third transition state in the aqueous cleavage of the Si-C bond of SiF3-CH2Cl (a cluster model of a low-k film, as made or after a plasma) by F⁻, 3 further explicit waters, etchant at 1 mol/L, associative path; at this point: Si-C breaks and H transfer by ωB97M-V/SMD//B3LYP-D4 => Wiberg index of the scissile Si–C bond to the leaving group 0.26, IAO-derived charge of the silicon center 2.00 e, IAO partial charge of the leaving carbon atom -0.70 e
the second intermediate in the aqueous cleavage of the Si-C bond of SiF3-CH2F (a cluster model of a low-k film, as made or after a plasma) by HF2⁻, 3 further explicit waters, etchant at 1 mol/L, associative path; at this point: adduct by ωB97M-V/SMD//B3LYP-D4 => Wiberg index of the scissile Si–C bond to the leaving group 0.67, IAO-derived charge of the silicon center 1.90 e, IAO partial charge of the leaving carbon atom -0.38 e
second intermediate in the aqueous cleavage of the Si-C bond of Si(OH)2F-CH3 (a cluster model of a low-k organosilicate) by NH2O⁻, 3 further explicit waters, etchant at 1 mol/L, associative path; at this point: adduct by ωB97M-V/SMD//B3LYP-D4 => Wiberg index of the scissile Si–C bond to the leaving group 0.70, IAO-derived charge of the silicon center 1.75 e, IAO partial charge of the leaving carbon atom -0.90 e
second transition state in the aqueous oxidation of the Si-C bond of Si(OH)F2-CH3 (a cluster model of a low-k organosilicate) by HO2⁻, 3 further explicit waters, etchant at 1 mol/L, multistep oxidation; at this point: C-O forms, Si-C breaks and O-O breaks by ωB97M-V/SMD//B3LYP-D4 (remark: probably too high, as this functional overestimates saddles with a long O-O bond) => Wiberg index of the scissile Si–C bond to the leaving group 0.42, IAO-derived charge of the silicon center 1.92 e, IAO partial charge of the leaving carbon atom -0.75 e